Calculated properties

Crystal	System	Functional	Remark	0/-1 trap level above the Si₀.₂₅Ge₀.₇₅ valence band edge [eV]	-1/-2 trap level above the Si₀.₂₅Ge₀.₇₅ valence band edge [eV]
Ge dangling bond (backed by two Ge and one Si) with N in place of the Ge near the interface of SiO2 on relaxed Si0.25Ge0.75(001)	d_int = 0.5 Å (in Si₀.₂₅Ge₀.₇₅, from interface #2)	TASK	one site in one model; the same calculation in HSE06 missed its lab check	0.81	0.63